Computed values

| crystal | space group | case | method | remark | result | experiment |
|---|---|---|---|---|---|---|
| SrPt4Ga2 | P42/mnm | neutral B interstitial, 28-atom cell, from the pure elements | PET-OMAD-S (machine-learned potential) | - | formation energy E$_f$ 0.83 eV | - |
| tetragonal Cu$_2$PdSc$_2$ | I4/mmm | - | HSE06 | - | DOS within ~0.2 eV of E$_F$ 0.386 states/eV per atom | - |
| rhombohedral VBaF$_6$ | R$\bar{3}$m | - | r2SCAN | doubtful | orientationally averaged effective hole mass (harmonic average) 8.386 m_e | - |
| beta-gallium(III) selenide | Cc | Ni$_\text{Ga}$ defect (site 2 of 2), 8.33% Ni | LDA | doubtful: the moment doesn't fit the electron count, so bands are partly filled on this k-mesh | theoretical widest band gap in the vicinity of the Fermi level 0.589 eV; theoretical highest occupied to lowest unoccupied eigenvalue gap 0.000 eV | undoped Ga2Se3 (β, Cc): band gap = 1.98 eV (300 K, electrical) |
| Ca2GeS4 | Fddd | - | LDA | - | CBM effective mass 0.59 m_e | - |
| HfTiAsP | P-3m1 | (11-20) surface, 5.4 Å film | HSE06 | doubtful: it includes the strain energy of another functional's geometry | specific surface energy 1.75 J m-2 | - |
| trigonal W$_3$TaS$_7$Te | P3m1 | Se$_\text{S}$ defect (site 3 of 7), 1 in 28 | LDA | - | DOS within ~0.4 eV of E$_F$ 0.215 states/eV per atom | - |
| hexagonal AuYSi | P$\bar{6}$2m | - | HSE06 | doubtful: it includes the strain energy of another functional's geometry | formation energy -0.87 eV/atom | - |
| cubic Cr$_4$NbHf | F$\bar{4}$3m | Co$_\text{Cr}$ defect, 1 in 16 | vdW-DF2 | - | substitution energy E$_{sub}$ 0.05 eV | - |
| CrIr4 | I4/m | (001) surface, 3.8 Å film | PBEsol | - | work function Φ 5.44 eV | - |
| hexagonal ordered Zr$_{0.5}$Ti$_{0.5}$As (11$\bar{2}$0) | P6$_3$mc | 9.2 Å film | LDA | - | DOS within ~0.2 eV of E$_F$ 0.678 states/eV per atom | - |
| inverse Heusler Fe2CoSi | F-43m | neutral Co vacancy, 32-atom cell, from the pure elements | r2SCAN | - | formation energy E$_f$ 1.78 eV | - |
| Rb2Cd2SSe2 | C2/m | - | PET-OMAD-S+D3(BJ) (machine-learned potential) | without LO-TO splitting | highest phonon wavenumber at q = 0 (without LO–TO splitting) 363 cm^-1 | - |
| monoclinic TiZrSe$_3$Te | Pm | Te$_\text{Ti}^{×}$ defect (next to 6 Se), 24-atom cell, from the pure elements | r2SCAN+SOC | doubtful: it includes the strain energy of another functional's geometry | formation energy E$_f$ 4.32 eV | - |
| orthorhombic ordered ZnS$_{0.5}$Se$_{0.5}$ | Pmc2$_1$ | Cu$_\text{Zn}$ defect (site 3 of 4), 1 in 16 | PET-OMat-S (machine-learned potential) | - | substitution energy E$_{sub}$ 1.34 eV | - |
| tetragonal TlHBr$_2$ | I4/mcm | - | HSE06 | - | a-axis lattice constant 7.501 Å; cell parameter along the c axis 8.382 Å; mass density 5.144 g/cm³; mean NN distance 2.152 Å; closest atom–atom distance 1.699 Å | - |
| CuZrHfSi$_4$ | - | (001)-cut slab, about 7 Å thick (on the ordered crystal's own axes) | SG4 | - | DOS within ~0.2 eV of E$_F$ 0.445 states/eV per atom | - |
| BaSc4Ga5 | P4/mmm | - | PBEsol | - | volume per atom 20.3 Å³/atom | - |
| cubic RhMoZrHf | F$\bar{4}$3m | - | r2SCAN | - | DOS within ~0.4 eV of E$_F$ 0.799 states/eV per atom | - |
| tetragonal AuPdV (110) | I4mm | 7.8 Å film | PBEsol | - | mean NN distance 2.612 Å; vertical distance between the film's topmost and bottommost nuclei 6.034 Å; closest atom–atom distance 2.517 Å | - |
| orthorhombic Nb$_4$Ta$_5$ | Fmmm | - | MS-B86bl | - | DOS within ~0.4 eV of E$_F$ 1.349 states/eV per atom | - |
| α-tin monoxide | P4/nmm | Tl$_\text{Sn}$ defect, 5% Tl | HSE06 | - | DOS within ~0.4 eV of E$_F$ 0.062 states/eV per atom | - |
| trigonal MoW$_2$Se$_2$Te$_4$ | P3m1 | V$_\text{W}^{×}$ defect (next to 6 Se), 36-atom cell, from the pure elements | BEEF-vdW | doubtful: it includes the strain energy of another functional's geometry | formation energy E$_f$ 3.93 eV | - |
| VPt3S8 | P-3m1 | - | r2SCAN+rVV10 | - | DOS within ~0.4 eV of E$_F$ 0.262 states/eV per atom; spin polarisation near the Fermi level 68.60 %; maximum site-projected spin moment 1.373 μ_B | - |
| hexagonal Nb$_2$ZrHfN$_4$ | P$\bar{6}$m2 | - | HSE06 | - | DOS within ~0.4 eV of E$_F$ 0.301 states/eV per atom | - |
| orthorhombic AlZnLa (100) | Imm2 | 4.6 Å film | HSEsol+SOC | - | DOS within ~0.2 eV of E$_F$ 0.895 states/eV per atom | - |
| monoclinic BiCaBS$_4$ | C2/m | - | rVV10 | without LO-TO splitting | highest phonon wavenumber at q = 0 (without LO–TO splitting) 849 cm^-1 | - |
| Y3Sn2Ge2 | Cmcm | - | LDA | doubtful: it includes the strain energy of another functional's geometry | formation energy -0.84 eV/atom | - |
| Y2SiSe | P4/mmm | neutral B interstitial, 32-atom cell, from the pure elements | MS-B86bl | doubtful: it includes the strain energy of another functional's geometry | formation energy E$_f$ 1.53 eV | - |
| GaI2 | C2 | (100) surface, 20.6 Å film | r2SCAN | - | specific surface energy 0.06 J m-2 | - |
| SrRuFeGe2(1 0 0) slab | #119 | 8.2 Å thick layer | r2SCAN | - | specific surface energy 1.25 J m-2 | - |
| rhombohedral CoAuS$_2$ (10$\bar{1}$0) | R$\bar{3}$m | 4.8 Å film | r2SCAN | doubtful | work function Φ 5.63 eV | - |